Calculated properties

RbCuMgF$_4$ in P4/mmm, tetragonal by SevenNet-0 (machine-learned potential) => lowest optical-branch frequency at the BZ center (negative for an imaginary mode) -49.87 cm⁻¹
tetragonal titanium hydride, +0.5% equibiaxial strain in (110) by revPBE => lowest optical-branch frequency at the BZ center (negative for an imaginary mode) 1071 cm⁻¹
BaFCl in P4/nmm, on the lattice of SrFCl by SevenNet-l3i5 (machine-learned potential) => lowest optical-branch frequency at the BZ center (negative for an imaginary mode) 78.77 cm⁻¹
Zn$_3$In$_2$Te$_6$ in P3m1, trigonal by PBEsol+D4 => lowest optical-branch frequency at the BZ center (negative for an imaginary mode) 11.09 cm⁻¹
perovskite cesium calcium chloride, -1.5% equibiaxial strain in (110) by PBE => lowest optical-branch frequency at the BZ center (negative for an imaginary mode) 40.15 cm⁻¹
KLaSn$_2$O$_6$ in P4/mmm, tetragonal by SevenNet-l3i5 (machine-learned potential) => lowest optical-branch frequency at the BZ center (negative for an imaginary mode) 38.60 cm⁻¹
ordered Ta$_{0.5}$Nb$_{0.5}$Mo in Pmmm, orthorhombic by PBEsol => lowest optical-branch frequency at the BZ center (negative for an imaginary mode) 156.3 cm⁻¹
tetragonal barium titanate in P4mm, tetragonal, pressure: 7.5 GPa by PBEsol => lowest optical-branch frequency at the BZ center (negative for an imaginary mode) -59.68 cm⁻¹
InGaAsSb in Pmm2, orthorhombic, -1.5% equibiaxial strain in (001) by PET-MAD-S 1.6 (machine-learned potential) => lowest optical-branch frequency at the BZ center (negative for an imaginary mode) 55.99 cm⁻¹
ordered CdS$_{0.5}$Se$_{0.5}$ in P$\bar{4}$m2, tetragonal, +1.2% shear, axes [100] and [001] by MACE-MPA-0 (machine-learned potential) => lowest optical-branch frequency at the BZ center (negative for an imaginary mode) 43.23 cm⁻¹
BN (boron nitride), sheet, uniaxial strain ε$_{xx}$ = -1.2%, x ∥ shortest lattice vector by r²SCAN => lowest optical-branch frequency at the BZ center (negative for an imaginary mode) 826.5 cm⁻¹
ordered Sn$_{0.5}$Ge$_{0.5}$O$_2$ in Cmmm, orthorhombic by rigid-ion Morse (force field) => lowest optical-branch frequency at the BZ center (negative for an imaginary mode) 166.4 cm⁻¹
BAl$_3$Sb$_4$ in Amm2, orthorhombic by PBEsol => lowest optical-branch frequency at the BZ center (negative for an imaginary mode) 39.33 cm⁻¹
Se in P3121, +1.5% biaxial strain in the (0001) plane by PBE+D3(BJ) => lowest optical-branch frequency at the BZ center (negative for an imaginary mode) 121.4 cm⁻¹
Al2AsSb in R3m by PET-OMat-S (machine-learned potential) => lowest optical-branch frequency at the BZ center (negative for an imaginary mode) 58.78 cm⁻¹
Tl$_2$SeBr$_6$ in Fm$\bar{3}$m, cubic by LDA => lowest optical-branch frequency at the BZ center (negative for an imaginary mode) -32.91 cm⁻¹